Calculated properties

According to HSE06-D3(BJ)//r2SCAN+rVV10 with a ωB97M-V cluster correction, the etch step F(g) → F (on the site's own Si), with the surface's Si-Si parted (the first reaction of F• near the Si-Si dimer bond of (*Si)2(*SiF)SiF; biaxially strained by -2%) on Si(100)-(2×1), with one F on each dimer atom (1.14 nm² cell) (remark: r2SCAN+rVV10 missed its lab check on barriers; a barrierless path may exist; another bond may react more easily; semilocal DFT tends to lower or remove radicals' barriers; the etchant has already bound at the start; the saddle covers only part of the step; the saddle may be that of another motion) has an E<sub>a</sub>,rev of 0.78 eV.
According to r2SCAN+rVV10 on rescaled r2SCAN geometries, one B atom captured by the Nb monovacancy in niobium trialuminide (No. 139) (B next to 4 Al and 1 Nb, including the vacancy's formation, B taken from B2H6 with release of H2, removed Nb referred to the pure element) (remark: not checked against measurements; a site further from the vacancy may bind it more) has an E<sub>sol</sub> (no ZPE) of 4.76 eV and a heat of solution with the ZPE correction calculated in r2SCAN of 4.41 eV.
At the HISS level, a Si vacancy with N in place of C beside it near the interface of nitrided SiO2 on the polar faces of 4H-SiC (3.2 Å into the 4H-SiC from interface 1, the Si face, (0001), of 4H-SiC against nitrided SiO2) (remark: one site in one model; the defect moves or rebonds away from this site; includes a wider rearrangement of the stack; its rebonding leaves an atom further out short of a bond; the same calculation in HSE06 missed its lab check) shows a thermodynamic transition level ε(+3/+2) relative to the 4H-SiC valence band maximum of 0.50 eV and a thermodynamic transition level ε(+2/+1) relative to the 4H-SiC valence band maximum of 0.81 eV.
At the r2SCAN on HSE06 geometries level, a mercury substitutional in carbon (No. 227) (charge 0, spin 1, about C2v symmetry, nucleus: C with 4 C at 1.53 to 1.58 Å, 3.8 Å from the atom with the most spin, mean of 2 alike) shows a Voronoi spin population of the atom of 0.011 electrons.
According to RPBE ΔSCF on r2SCAN+rVV10 geometries, a surface Al atom (bonded to 9 Al, and to Cl of the adsorbate; 0.2 Å above the adsorbate-free surface's top heavy atom) beside reacted SiHCl3 (split into Cl2HSi (on Al) and Cl (on Al)) on uncovered (111) face of aluminum (coverage 0.91 per nm²) (remark: its lab check passed, but had no case like this; other products may be lower) has an Al 2p3/2 BE (vs. E<sub>F</sub>, one-point calibration to experiment) of 73.00 eV and an aluminum 2p3/2 core-electron binding energy shift (ΔCEBE) from the same level in the substrate of 0.36 eV.
According to HISS, a complex of hydrogen at an interstitial site and a vacant gallium site in β-gallium(III) oxide (on the Ga site with 4 O neighbours at a mean 1.84 Å, net spin 1 μB at charge +1 and 2 μB at charge 0, in a metastable form at charge +1) (remark: may be a broken-symmetry spin state; one charge is never the lowest (negative U); the spin is unsure; the carrier's state changes on the way, so the curve is extrapolated; such barriers missed their lab check, and real ones can be far lower) has a Marcus barrier for electron capture in charge state +1 of 0.94 eV.
At the r2SCAN level, oxygen on the phosphorus sublattice at the P-core 90° Shockley partial dislocation in indium(III) phosphide (No. 216) (Burgers vector 1/6⟨112⟩, line along ⟨110⟩, glide plane (111), core structure: glide set, with the double-period reconstruction, one defect per 16.7 Å of line) shows an O nearest-neighbour distance at the dislocation core (q = -1) of 2.11 angstrom, a Löwdin Q(O), core site, charge state -1 of -0.77 e, a distance from the dislocation core center to the most stable site, q = -1 of 0.3 angstrom and an excess Voronoi volume, in the undecorated dislocation core, of the lowest-energy site for defect charge -1 of -5.8 %.
According to PBEsol on r2SCAN geometries, N on O's site (4.5 Å into the monoclinic HfO2(010) from the electrode's outer plane; nearest its centre are N at 0.0 Å, Hf at 2.0 Å and Hf at 2.0 Å) in a stack of monoclinic HfO2(010) between Mo(110) electrodes with 5.6 more O per nm² (remark: atoms' shifts narrowly missed their lab check; one small model of the interface) has an O 1s ΔBE due to the defect (initial state, single atom, r = 3.5 Å from the defect centre) of -0.08 eV, a Hf 4f ΔBE due to the defect (initial state, single atom, r = 3.5 Å from the defect centre) of -0.05 eV and a Hf 4f ΔBE due to the defect (initial state, single atom, r = 3.6 Å from the defect centre) of -0.05 eV.
At the r2SCAN on HSE06 geometries level, Mo on In's site next to interstitial F in bixbyite In2O3 (Ia-3) (charge 0, spin 1, on the In site with 6 O at a mean 2.19 Å, about C1 symmetry, nucleus: In with 6 O at 2.13 to 2.25 Å, 3.34 Å from the atom with the most spin) (remark: rough, as it's sensitive to the k-mesh; the isotropic part lacks core polarization) shows a Fermi contact hyperfine parameter a of ¹¹⁵In of 153 MHz and a ¹¹⁵In dipolar hyperfine coupling T (A∥ = A<sub>iso</sub> + 2T) of 2.39 MHz.
According to RPBE on r2SCAN geometries, one impact of a neutral 50 eV Ar atom on HCl-treated α-cristobalite SiO<sub>2</sub>(101), 4.9 single silanols and 2.5 added HCl per nm² (incident along the normal, on a line that passes 1.64 Å from O 0.3 Å below the top and 1.97 Å from H at the top, slab at 0 K) (remark: not checked against measurements; a longer run might end differently; one trajectory, not a mean) has a permanent energy change from the Ar impact (relaxed slab with the Ar and any ejected species at rest, vs. untouched slab and free projectile) of 11.39 eV.
At the HISS level, nitrogen vacancy near the Si<sub>3</sub>N<sub>4</sub>/GaN(1-100) interface (2.5 Å into the amorphous Si3N4 from interface 2, at a site bonded to 3 Si) (remark: one site in one model; one charge is only metastable; the same calculation in HSE06 missed its lab check) shows a thermodynamic charge transition level ε(0/-1) referenced to the GaN valence band maximum of 4.19 eV.
At the G0W0@ωB97X-D3(BJ)//ωB97X-D3(BJ) level, gaseous Ge(hmds)2 (name: bis(bis(trimethylsilyl)amido)germanium) shows a binding energy of the occupied level numbered 7 from the HOMO, degenerate sets counted once of 11.4 eV, a binding energy of the occupied level numbered 8 from the HOMO, degenerate sets counted once of 11.8 eV, a binding energy of the occupied level numbered 9 from the HOMO, degenerate sets counted once of 12.2 eV, a binding energy of the occupied level numbered 10 from the HOMO, degenerate sets counted once of 13.3 eV, a binding energy of the occupied level numbered 11 from the HOMO, degenerate sets counted once of 13.6 eV and a binding energy of the occupied level numbered 12 from the HOMO, degenerate sets counted once of 14.0 eV.
At the r2SCAN+rVV10//rev-vdW-DF2 level, COOH adsorbed on Ru(10-15) precovered with 1.2 dmbd per nm² (1.69 nm² cell, dmbd: 2,3-dimethylbutadiene) (remark: the same calculation in rev-vdW-DF2 missed its lab check on clean surfaces; the clean surface's cell may differ in width) shows an adsorption energy difference from the bare surface (positive if weaker) of -0.08 eV.
According to r2SCAN, InSb (F-43m) with Zn on 3.12% of the In sites (4.5×10²⁰ cm⁻³) (periodic array of neutral dopants, at the undoped r2SCAN+rVV10 lattice, no spin-orbit coupling) (remark: the same calculation in HSE06 missed its lab check) has a shift of the absorption edge to higher energy of 0.403 eV, a hole optical effective mass of 0.378 m_0 and an unscreened plasma frequency of 1.28 eV.
According to rev-vdW-DF2, an ordered monolayer of the carboxylic acid C7HF5O2 (R-COOH → RCOO* + H*, R = pentafluorophenyl, H* on a surface anion) on clean rutile SnO<sub>2</sub>(110) slab (2.33 molecules per nm², 1 per cell) (remark: this kind of calculation missed its lab check; sensitive to the slab's thickness) has a SAM thickness (uncoated surface's top atom to molecules' top atom, H atoms excluded) of 6.8 angstrom.
At the r2SCAN on HSE06 geometries level, a vacant oxygen site in zirconium orthosilicate (No. 141) (charge +1, spin 1/2, about Cs symmetry, nucleus: O with 1 Si at 1.61 Å and 2 Zr at 2.23 to 2.24 Å, 1.61 Å from the atom with the most spin) (remark: this charge is never the stable one) shows an electric quadrupole interaction constant eQV_zz/h of O-17 of 3.35 MHz and a Voronoi spin population of the atom of 0.084 electrons.
At the r2SCAN-D4//ωB97X-D3(BJ) level, the product complex of the gas-phase ligand exchange AlF3 + SiH(CH3)3 → AlHF2 + SiF(CH3)3 (singlet) (remark: not checked against measurements) shows a relative enthalpy at 298 K (vs. separated reactants) of -79.6 kJ/mol.
At the r2SCAN+rVV10 level, the reaction Si-O + H2S → Si-SH + H-O of one molecule with one Si-O bond in amorphous HfSiO4 (at one 1.65 Å bond picked as typical, with the attacked Si bonded to 4 O, and the leaving O to 1 Si and 2 Hf at angles of 95° and 127° to the bond, in the product) (remark: a learned potential made the glass; other bonds change too; the molecule splits at another bond first) shows a Bader effective charge of the Si being attacked of 3.13 e, a Bader charge on the leaving O atom of -1.32 e, a Bader charge on the S atom of the molecule of -0.78 e and a net atomic charge of the transferred H from Bader analysis of 0.61 e.
According to rev-vdW-DF2, the splitting of surface-bound SiH<sub>3</sub>Cl into adsorbed SiH<sub>3</sub> and one chlorine adatom on the silicon-terminated (10-12) face of NbSi<sub>2</sub> precovered with 5.2 iodine atoms per square nanometer (1.53 nm² cell) (remark: the saddle has no imaginary mode on a rigid slab; the surface itself rearranges; the layer rearranges into a higher form than its reference, and a lower one may exist) has a transition-state Si–Cl bond length for the bond being broken of 2.92 angstrom, a q<sub>Bader</sub>(ads) at the TS of -0.80 e and a ΔZPE‡ (forward) of -0.06 eV.
According to LAK on r2SCAN geometries, an O atom (bonded to 3 Ga; 2.85 Å from the defect) at an O vacancy holding two H (charge +2; as one H on metal and a hydroxyl; the missing O was bonded to 3 Ga; nearest metals Ga at 1.8 Å, Ga at 1.8 Å, Ga at 2.5 Å, Ga at 3.3 Å and Ga at 3.4 Å) in non-crystalline Ga-Zn oxide of metal composition Ga:Zn = 5:1 (remark: such values missed their lab check; a learned potential made the glass) has a ¹⁷O QCC (C_Q) of 4.19 MHz.
According to r2SCAN on HSE06 geometries, zinc replacing yttrium in C-type yttria (charge +2, spin 3/2, on the Y site with 6 O at a mean 2.28 Å, about C3 symmetry, nucleus: Y with 6 O at 2.20 to 2.39 Å, 2.39 Å from the atom with the most spin, mean of 3 alike) (remark: a lower, rearranged state exists; the ground state is unsure; the isotropic part lacks core polarization) has an A<sub>iso</sub>(⁸⁹Y) of 2.36 MHz and an A<sub>dip</sub>(⁸⁹Y) (A∥ = A<sub>iso</sub> + 2A_dip) of -0.43 MHz.
At the r2SCAN with semicore states level, an In atom (bonded to 6 O at 2.04 to 2.41 Å) in amorphous In-Ga-Zn oxide (In:Ga:Zn = 5:1:3) (defect-free, quenched sample 5) (remark: such values missed their lab check, which had only other elements; a learned potential made the glass) shows a ¹¹⁵In quadrupole coupling C_Q (eQV_zz/h) of 308 MHz.
According to r2SCAN with half a core hole, an O atom (neighbours Ga at 1.81 Å (which has 5 O), Ga at 1.84 Å (4 O), Ga at 2.31 Å (6 O)) in non-crystalline In-Ga oxide of metal composition In:Ga = 1:5 (defect-free, quenched sample 2, 1 eV broadening, energy scale calibrated to ZnO's measured peak) (remark: such values missed their lab check; a learned potential made the glass) has a leading-edge position of the O K-edge XAS at σ<sub>abs</sub> = 0.25 Mb of 531.96 eV, an E<sub>centroid</sub> (O K-edge XAS, 528–548 eV) of 539.08 eV and a X-ray energy at which the O K-edge absorption has its only peak of 537.7 eV.
According to r2SCAN+rVV10, the reaction Ga(PMe3)2* + 3 F* → GaF3(PMe3)2(g) at the added Ga atom (originally bonded to 6 F) on GaF3(01-12) with one added GaF3 unit (2.01 nm² cell) (remark: not checked against measurements; a state may be metastable) has a desorption energy of the etching product of 3.99 eV.